[r²SCAN] Zr3Ta3N (space group #227): average volume per atom = 18.0 A^3/atom
[HSE06] yttrium tungstate (Y2W3O12) (space group #15): computed lowest direct bandgap = 5.38 eV, mass per unit volume = 6.63 g/cc, decomposition energy (negative if stable) = 45 meV per atom; vs experiment: Y2W3O12 (Pbcn): density 4.4 g/cm³